Simulation summary

WReS$_{3}$Se (P3m1, no. 156) / DFT-PBE / density of states within about 0.2 eV of the Fermi level 0.468 states/eV per atom / spin polarisation near the Fermi level 17.74 % / largest spin moment on one atom 0.424 μB
AgCu2Ga (P4/mmm) / DFT-r2SCAN / lattice constant a 2.957 Å / lattice constant c 6.289 Å / density 9.203 g/cm³ / mean distance to the nearest neighbour 2.573 Å / shortest distance from Ga to its first shell of neighbours 2.528 Å / longest distance from Ga to its first shell of neighbours 2.528 Å
CsMgBr3 (P63/mmc) / DFT (LDA) / computed band gap 3.91 eV
Mg$_{2}$LaTaO$_{6}$ (R-3, no. 148), (0001)-plane biaxial strain: -2% / optB88-vdW (remark: doubtful) / hole mass (harmonic mean over directions) 1.600 m_e
SnSe$_{2}$ (Ibam, no. 72), uniaxial strain ∥ [100]: +1.5% / DFT (LDA) / energy relative to the unstrained cell 0.262 meV/atom / uniaxial stress, positive in tension 0.192 GPa
ZnSiN$_{2}$ (P-6m2, no. 187) / DFT (LDA) / elastic constant C44 6.39 GPa
Au$_{2}$Ge (P6$_{3}$/mmc, no. 194), using the Au$_{2}$In cell parameters / optB88-vdW / computed band gap 0.00 eV
TiVMnCo (P4mm) / DFT-PBE / density of states within about 0.2 eV of the Fermi level 0.829 states/eV per atom / mean Fermi velocity 2.389 10⁵ m/s / spin polarisation near the Fermi level 52.15 % / largest spin moment on one atom 0.805 μB